First-principles data

According to DFT-LDA, the monoclinic InTaO4 (001) surface (7.8 Å thick film) has an electron affinity of 4.36 eV.
At the r²SCAN level, intermetallic ScTi3Ni8 in R3m shows a crystallographic density Dx of 7.260 g/cm^3, a mean distance to the closest neighbouring atom of 2.469 angstrom, a lattice constant a of 4.736 angstrom, a lattice parameter c of 23.25 angstrom and a mean separation ⟨d⟩ between nickel and its 6 closest neighbors of 2.370 angstrom.
According to HSE12s, the Hf2ZrSiC4 (11-20) surface in P3m1 (7.0 Å thick film) has an ionization potential (IP) of 3.97 eV.
At the HSE level, the intermetallic FePtCu (010) surface in Imm2 (9.1 Å thick film) (remark: doubtful: it includes the strain energy of another functional's geometry) shows a surface energy σ of 1.83 J m-2.
At the DFT-LDA level, intermetallic Ir3Rh15Al17Ga in Cm shows a DOS near EF (about ±0.4 eV) of 0.364 states/eV per atom.
According to r²SCAN, intermetallic GdYPd6In in P3m1 has a total magnetic moment per atom of 0.80 μB/atom.
According to r²SCAN, Sn substituting for Ga in Sr4GaSi3 in Pmm2 (1 in 4) (remark: doubtful: the average over energy may be far from the value at the Fermi level itself, and can even change the other way) has a DOS near EF (about ±0.4 eV) of 0.305 states/eV per atom.
According to r²SCAN, the corundum-type In2O3 (11-20) surface (11.0 Å thick film) has an electron affinity of 5.79 eV. In experiments on In2O3 (Ia-3), the electron affinity is 4.3 eV.
At the r²SCAN+rVV10 level, Sr2ZnPBi in Cmc21 shows a mean atomic volume of 28.7 Å^3/atom.
According to GGA-PBEsol, a substitutional Se impurity at the O site (Se_O) (next to 2 Ge and 1 Sn) in ordered Sn0.5Ge0.5O2 in Cmmm (1 of 16 replaced) has a substitution energy of 4.80 eV.
At the GGA-PBEsol level, intermetallic NbW in Amm2 shows a ΔEf of -0.06 eV per atom.
According to RS-DDH, a substitutional Bi impurity at the Ta site (Bi_Ta) in trirutile ZnTa2O6 (1 of 8 replaced) has a calculated largest gap near EF of 3.262 eV and a calculated occupied-unoccupied gap of 3.262 eV. Experiment gives undoped ZnTa2O6 (Pbcn) a band gap of 4.36 eV.
According to r²SCAN, a substitutional Y impurity at the Pt site (Y_Pt) in fluorite-type PtSn2 in Fm-3m (1 of 8 replaced) has a DOS near EF (about ±0.4 eV) of 0.371 states/eV per atom.
According to r²SCAN, the strontium magnesium germanide SrMg6Ge2 in P4/mmm has a lattice constant a of 4.476 angstrom and a lattice parameter c of 10.37 angstrom.
At the r²SCAN level, a substitutional Nb impurity at the Ta site (Nb_Ta) in intermetallic TaFeCo4 in F-43m (1 of 4 replaced) shows a DOS near EF (about ±0.4 eV) of 1.033 states/eV per atom, a spin polarization around the Fermi energy of -56.43 %, a total magnetic moment per cell of 34.53 Bohr magnetons and a largest on-site spin moment of 2.996 Bohr magnetons.
At the r²SCAN+SOC level, the (100) surface of Pt2AgGa2 in P4/mbm (3.7 Å film) shows a DOS near EF (about ±0.2 eV) of 0.479 states/eV per atom.
According to mBEEF, the potassium ruthenium oxide KRuO3 in R-3m has a DOS near EF (about ±0.2 eV) of 0.500 states/eV per atom.
At the r²SCAN level, intermetallic VCr4Al in F-43m shows a DOS near EF (about ±0.4 eV) of 0.539 states/eV per atom.
At the HSE level, LaMnSiN in P4/nmm shows a DOS near EF (about ±0.4 eV) of 0.368 states/eV per atom, a spin polarization around the Fermi energy of -19.10 % and a largest on-site spin moment of 3.467 Bohr magnetons.
At the HSEsol level, a nanosheet of SrH2S2 in P-3m1 (N = 2 layers) shows an ionization potential (IP) of 5.94 eV.
According to HSE, a neutral Mn vacancy (next to 7 Ni and 5 Pd) in Mn2FePd3Ni6 in Amm2 (24-atom cell, from the pure elements) (remark: doubtful: it includes the strain energy of another functional's geometry) has a formation energy of 2.37 eV.
At the PBEsol+DMFT level, a substitutional Se impurity at the O site (Se_O) in lithium niobium oxide LiNbO2 in P63/mmc (Se doping level: 25%) shows a max. long-lived d moment (PM state) of 0.000 Bohr magnetons and a highest instantaneous on-site magnetic moment of the d electrons of 1.610 Bohr magnetons.
At the PET-MAD-S 1.6 (machine-learned potential) level, intermetallic Ti2NbPd8 in C2/m shows a mean atomic volume of 15.2 Å^3/atom.
At the SevenNet-l3i5 (machine-learned potential) level, a substitutional Ni impurity at the Ru site (Ni_Ru) (8-fold site) in intermetallic Ru2RhCoAl4 in R3m (1 of 8 replaced) shows a substitution energy of -0.07 eV.
According to HISS, the intermetallic CoPdNi2 (100) surface in I-4m2 (8.9 Å thick film) (remark: doubtful: it includes the strain energy of another functional's geometry) has a surface energy σ of 1.02 J m-2.
At the GGA-PBEsol level, Ag2GeTe3 in Imm2 shows an elastic-constant Debye temperature TD of 160.8 K.
According to HSE12s, O substituting for N in Zr6In2N in Fm-3m (1 in 4) has a DOS near EF (about ±0.4 eV) of 0.766 states/eV per atom.
According to HSE03, a nanosheet of BiSb2GaTe6 in Cm (N = 3 layers) has an electron affinity of 4.30 eV.
According to HSE, the (001) surface of AgAl8 in I4/mmm (8.0 Å film) has an E_vac − EF of 4.46 eV.
According to r²SCAN, a (100) slab of tantalum rhodium silicide TaRhSi in Pnma (9.5 Å thick film) has a surface energy σ of 3.18 J m-2.
According to HSE, In4Al2P3As3 in R3 has a calculated largest gap near EF of 1.370 eV and a calculated occupied-unoccupied gap of 1.370 eV.
According to GGA-PBEsol, Sr2FeRuO6 in Fm-3m has a calculated bandgap of 0.00 eV.